Calculated properties

GGA-PBEsol predicts that interstitial H in a TiN(001)/m-HfO2(010)/TiN(001) stack (1.7 Å from the electrode's outer plane at interface 1, 9.4×10¹³ per cm²) (remark: one site in one model; includes another atom's leaving its site) has a number of Bader electrons that the electrode gains from the defect of -0.31 and a Bader charge of the H atom of -0.59 e.